Simulation summary

Q: What does DFT-PBEsol give for the band of the antisymmetric Hf-O stretch of O bonded to three Hf (mixed with the skeletal bend at Hf bonded to Cl and six O; one mode per cell) at the reacting site after the step O-H* + HfCl4 → O-HfCl3* + HCl on hydroxylated monoclinic HfO2(-111), with 2.3 terminal OH and 2.3 bridging OH per nm² (1.3 nm² cell) (remark: not checked against measurements; the product may have lower forms; rough, from few k-points)?
A: The integrated IR absorption intensity per cell, summed over both in-plane polarisations is 350 km/mol.

Task: estimate the DFT-PBEsol result for the band of the torsion of CH3 bonded to C (mixed with the skeletal bend at Hf bonded to three N and O; skeletal bend at N bonded to two C and Hf; one mode per cell) at the reacting site after the step O-H* + Hf(NEtMe)4 → O-Hf(NEtMe)3* + HNEtMe on OH/H-terminated Si(100)-(2×1) (one of each per dimer, all OH on the same side of the dimer row) (computational cell 1.2 nm² in area) (remark: not checked against measurements; the product may have lower forms).
Answer: IR intensity per cell with the field normal to the surface 1.0 km/mol

Q: What does rev-vdW-DF2 give for the band of the bend of OH bonded to Hf and Si (one mode per cell) at the reacting site after the step Hf-O-H* + HfCl4 → Hf-O-HfCl3* + HCl (earlier: HfCl4 binds at O-H and loses Cl as HCl, then H2O replaces the grafted group's Cl with OH, releasing HCl (three times)) on α-cristobalite SiO2(101) with 4.9 single silanols per nm² (1.6 nm² cell) (remark: not checked against measurements; the product may have lower forms)?
A: The IR intensity per cell with the field normal to the surface is 110 km/mol.

Task: estimate the rev-vdW-DF2 result for the band of the antisymmetric C-H stretch of CH3 bonded to N (the higher in wavenumber of 2 such; 3 modes per cell) at the reacting site after the step N-H* + Hf(NMe2)4 → N-Hf(NMe2)3* + HNMe2 on β-Si3N4(0001) with 6.0 NH2/nm² and 6.0 NH/nm² (computational cell 1.5 nm² in area) (remark: not checked against measurements; the product may have lower forms).
Answer: IR intensity per cell with the field normal to the surface 3.0 km/mol

Q: What does DFT-PBEsol give for the band of the antisymmetric Al-F stretch of F bonded to two Al (mixed with the motion of the slab's own bonds; skeletal bend at Al bonded to three F and three O; the lower in wavenumber of 2 such; 8 modes per cell) on fluorinated α-Al2O3(0001), with 15.3 bridging F per nm² (computational cell 1.4 nm² in area) (remark: not checked against measurements; less sure, as it couples to atoms that were held; rough, from few k-points)?
A: The integrated IR absorption intensity per cell, summed over both in-plane polarisations is 6500 km/mol.

Q: What does r2SCAN+rVV10 give for the band of the rock of NH2 bonded to Ga (mixed with the wag of NH2 bonded to Ga; the 2nd highest in wavenumber of 3 such; 4 modes per cell) on GaN(0001), with NH2 on three in four of the top Ga atoms and NH3 on the rest (1.0 nm² cell) (remark: not checked against measurements; the slab has an unscreened polarization field)?
A: The IR intensity per cell with the field normal to the surface is 13 km/mol.

Q: What does r2SCAN+rVV10 give for the band of the Al-O stretch of O bonded to Al and Mo (mixed with the Mo-O stretch of O bonded to Al and Mo; motion of the slab's own bonds; one mode per cell) at the reacting site after the step MoO2Cl2 → MoO2Cl* + Cl* on bare AlN(10-10) (computational cell 0.9 nm² in area) (remark: not checked against measurements; the product may have lower forms)?
A: The IR intensity per cell with the field normal to the surface is 13 km/mol.

Task: estimate the DFT-PBEsol result for the band of the bend of GeH bonded to three Ge (2 modes per cell) at the reacting site before the step Ge-H* + HfCl4 → Ge-Cl* + HfHCl3 on dimerized Ge(100) slab (2×1 reconstruction, one terminal H per dimer atom) (computational cell 1.3 nm² in area) (remark: not checked against measurements; rough, from few k-points).
Answer: integrated IR absorption intensity per cell, summed over both in-plane polarisations 1100 km/mol